First-principles data

compound; symmetry; functional; result
Cu2NbV3P6O24; P1; r2SCAN+U; "mean Bader basin volume (Cu) 13.6 Å³; mean Bader basin volume (Nb) 8.8 Å³; mean Bader basin volume (V) 7.6 Å³; mean Bader basin volume (P) 2.8 Å³; mean Bader basin volume (O) 15.5 Å³"
WVSr2O6; C2/m; r2SCAN+U; "mean Bader basin volume (Sr) 15.7 Å³; mean Bader basin volume (V) 7.7 Å³; mean Bader basin volume (W) 9.3 Å³; mean Bader basin volume (O) 12.5 Å³"
ZrMg14Y; Pm; DFT (r2SCAN); "mean Bader basin volume (Y) 21.7 Å³; mean Bader basin volume (Mg) 20.1 Å³; mean Bader basin volume (Zr) 70.3 Å³"
Nb3SeBr7; P3m1; r2SCAN+rVV10; "mean Bader basin volume (Nb) 14.1 Å³; mean Bader basin volume (Se) 27.6 Å³; mean Bader basin volume (Br) 30.5 Å³"